Calculated properties

When a neutral Y-on-Sc antisite in YSc2Ga2N5 (space group R-3m) (30-atom cell, from the pure elements) is calculated with DFT-r2SCAN, the E_f is 0.83 eV.

We ran DFT-PBE on a neutral Nb vacancy defect (site 1 of 2) in tantalum niobium nitride TaNbN2 (space group Cm, monoclinic) (24-atom cell, chemical potentials of the pure elements) and found that its E_f is 3.16 eV.